1. GaB5N3P3 (space group P3m1): r2SCAN+D3(BJ) (remark: doubtful: the k-mesh, or the interpolation on it, may be too coarse) density of states N(E) averaged over approximately EF ± 0.4 eV 0.092 states/eV per atom
2. Ti3Rh5 (space group Pbam), +2.25% shear strain between [100] and [001]: GGA-PBE density of states N(E) averaged over approximately EF ± 0.4 eV 0.542 states/eV per atom, elastic strain energy 2.252 meV atom⁻¹, σ_shear 2.183 GPa
3. Ba2Br2CoS2 (space group I4/mmm, No. 139), antiferromagnetic order between adjacent (001) planes: GGA-PBE density of states N(E) averaged over approximately EF ± 0.4 eV 0.447 states/eV per atom, highest spin magnetic moment among all atomic sites 2.045 Bohr magnetons, energy relative to the ferromagnetically initialized state -36.97 meV per Co atom
4. As2CaCu2O8Sr2 (space group I4/mmm, No. 139): RPBE density of states N(E) averaged over approximately EF ± 0.4 eV 0.183 states/eV per atom
5. TiMo2TaTe8 (space group Pmm2): rev-vdW-DF2 density of states N(E) averaged over approximately EF ± 0.4 eV 0.470 states/eV per atom
6. AsBGa5Sb5 (space group Pmm2, No. 25): GGA-PBEsol density of states N(E) averaged over approximately EF ± 0.4 eV 0.096 states/eV per atom
7. Eu3F2In2O5 (space group I4/mmm, No. 139): GGA-PBEsol (remark: doubtful) density of states N(E) averaged over approximately EF ± 0.4 eV 0.366 states/eV per atom, spin polarization ratio near the Fermi energy 87.22 %
8. Ni7PdSi8 (space group Cm, No. 8), under biaxial strain of -3% in the (001) plane: r²SCAN density of states N(E) averaged over approximately EF ± 0.4 eV 0.296 states/eV per atom, elastic strain energy 22.07 meV atom⁻¹, mean in-plane stress σ∥ (positive = tensile) -9.600 GPa
9. ordered CuS0.5Se0.5 (space group P3m1, No. 156), +0.75% [0001] uniaxial strain: GGA-PBE density of states N(E) averaged over approximately EF ± 0.4 eV 0.352 states/eV per atom, elastic strain energy 0.338 meV atom⁻¹, tension-positive uniaxial stress 0.921 GPa
10. CaO4Ti2 (space group Cmcm, No. 63), under uniaxial strain of +1.6% in the [010] direction, other dimensions fixed: GGA-PBE density of states N(E) averaged over approximately EF ± 0.4 eV 0.425 states/eV per atom, elastic strain energy 2.419 meV atom⁻¹, tension-positive uniaxial stress 4.561 GPa
11. WTiMo2Se8 (space group Pm): r2SCAN+rVV10 density of states N(E) averaged over approximately EF ± 0.4 eV 0.382 states/eV per atom
12. Pd2Co3Si10 (space group R-3m): GGA-PBEsol density of states N(E) averaged over approximately EF ± 0.4 eV 0.250 states/eV per atom